crystal & symmetry & case & functional & remark & result \\
\hline
BaLa₂O₄ & #227 & N_O & the study of a defect (r2SCAN, against HSE06's band edges) & - & defect formation energy for a midgap Fermi level, minimized over the allowed atomic chemical potentials 1.50 eV \\
GeK₂O₄Zn & #29 & - & a calculation of effective masses (r2SCAN on HSE06's structure, without spin-orbit coupling) & or more & effective hole mass m_h* along the direction of largest mass 50 m₀ \\
Co₄Si₇Zr₄ & #139 & - & r²SCAN & - & ρ 6.33 g/cm³; formation energy ΔE_cp relative to the most competing phases 10 meV atom⁻¹; E_coh per atom 5.72 eV per atom; electronic density of states at the Fermi level N(E_F) 0.37 per eV per atom \\
AlFe₈ & #139 & - & r²SCAN & - & largest atomic magnetic moment 2.77 μB; magnetic polarization J 2.24 T; unsigned degree of spin polarisation at E_F 47 %; ferromagnetic stabilization energy relative to the lowest competing magnetic order 218 meV per magnetic atom \\
Ag₂O₄Se & #70 & - & r2SCAN+rVV10 & - & ρ 6.12 g/cm³; formation energy ΔE_cp relative to the most competing phases -51 meV atom⁻¹; E_coh per atom 3.49 eV per atom \\
Li₆O₇V₂ & #2 & - & r2SCAN+rVV10 & - & ρ 3.22 g/cm³; formation energy ΔE_cp relative to the most competing phases 34 meV atom⁻¹; E_coh per atom 5.08 eV per atom \\
In3AsS3 & Cm & - & r2SCAN+rVV10 & - & bulk elastic modulus 32 GPa \\
O₄SnZr & #65 & Agᵢ & a hydrogen-like model (on r2SCAN's band mass) & a hydrogen-like estimate & donor ionization energy 0.02 eV \\
Cu₃MnP₁₂Si₈ & #1 & - & HSEsol & - & computed band gap E_g 0.00 eV \\
F₆Ga₂Mn & #62 & - & r²SCAN & - & ΔH_f -2.61 eV per atom \\
delafossite AgO₂Sc & - & - & the study of doping limits (r2SCAN, against HSE06's band edges) & - & lowest Fermi level attainable by p-type doping, referenced to the VBM -0.58 eV; E_C − E_F at the n-type doping limit 1.07 eV \\
Bi₃Ge₆MoO₁₈ & #143 & - & r2SCANh & - & computed minimum direct band gap 3.13 eV; ρ 5.92 g/cm³; formation energy ΔE_cp relative to the most competing phases 101 meV atom⁻¹ \\